Calculated properties

Formula; Case; Method; Remark; Result
low-density amorphous InGaZnO4 (4.75 g/cm³); O atom (bonded to 2 In and 1 Zn at 1.94 to 2.11 Å), defect-free, quenched sample 6; HSE06 on r2SCAN geometries; "such values missed their lab check; a learned potential made the glass"; ¹⁷O C_Q 5.85 MHz
amorphous In-Ga-Zn-O (In:Ga:Zn = 1:1:4); "O atom (bonded to 1 In and 3 Zn; 2.84 Å from the defect) at interstitial H (charge +1; as a hydroxyl; nearest metals Zn at 2.5 Å, Zn at 2.5 Å, In at 2.6 Å, Zn at 2.7 Å and In at 2.7 Å)"; DFT (r2SCAN); "such values missed their lab check; a learned potential made the glass; includes a lasting rearrangement of the glass; the sign means little, as η is near 1"; "¹⁷O C_Q -2.86 MHz; η_Q 0.98"
amorphous In-Ga-Zn-O (In:Ga:Zn = 3:1:2); "O atom (bonded to 3 In and 1 Zn; 3.80 Å from the defect) at interstitial H (charge -1; as H on metal; nearest metals Zn at 1.8 Å, In at 1.9 Å, In at 2.8 Å, Zn at 3.1 Å and Ga at 3.3 Å)"; DFT (r2SCAN); "such values missed their lab check; a learned potential made the glass; usually not the lowest form at this charge; the sign means little, as η is near 1"; "¹⁷O C_Q 1.18 MHz; η_Q 0.94"
amorphous gallium-zinc oxide (1:5 Ga:Zn); "O atom (bonded to 4 Zn; 2.73 Å from the defect) at interstitial H (charge +1; as a hydroxyl; nearest metals Zn at 2.4 Å, Zn at 2.6 Å, Zn at 2.6 Å, Zn at 2.6 Å and Zn at 2.7 Å)"; DFT (r2SCAN); "such values missed their lab check; a learned potential made the glass; the sign means little, as η is near 1"; "¹⁷O C_Q -1.45 MHz; η_Q 0.93"
amorphous In-Zn oxide (In:Zn = 5:1); "O atom (bonded to 4 In; 3.40 Å from the defect) at an O vacancy holding one H (charge +1; as H on metal; the missing O was bonded to 3 In and 1 Zn; nearest metals In at 2.0 Å, Zn at 2.5 Å, In at 2.6 Å, In at 2.8 Å and In at 3.0 Å)"; HSE06 on r2SCAN geometries; "such values missed their lab check; a learned potential made the glass"; ¹⁷O C_Q 3.58 MHz
amorphous In-Ga-Zn oxide (In:Ga:Zn = 5:1:3); O atom (bonded to 2 In, 1 Ga and 1 Zn at 2.02 to 2.40 Å), defect-free, quenched sample 4; LAK on r2SCAN geometries; "such values missed their lab check; a learned potential made the glass"; ¹⁷O C_Q 4.29 MHz
amorphous In-Ga-Zn oxide (In:Ga:Zn = 4:2:3); "O atom (bonded to 3 In and 1 Zn; 3.70 Å from the defect) at an O vacancy holding one H (charge -1; as H on metal; the missing O was bonded to 1 In, 1 Ga and 1 Zn; nearest metals Zn at 1.8 Å, In at 1.8 Å, In at 2.8 Å, In at 2.9 Å and Ga at 3.1 Å)"; DFT (r2SCAN); "such values missed their lab check; a learned potential made the glass; metals trap two of the electrons, and in HSE06 such forms are almost never as stable as charge +1"; "¹⁷O C_Q 2.14 MHz; η_Q 0.69"
amorphous In-Ga-Zn-O (In:Ga:Zn = 2:1:1); "O atom (bonded to 2 In and 1 Ga; 2.56 Å from the defect) at interstitial H (charge +1; as a hydroxyl; nearest metals In at 2.7 Å, In at 2.7 Å, In at 2.8 Å, In at 3.2 Å and Ga at 3.4 Å)"; HSE06 on r2SCAN geometries; "such values missed their lab check; a learned potential made the glass"; ¹⁷O C_Q 5.34 MHz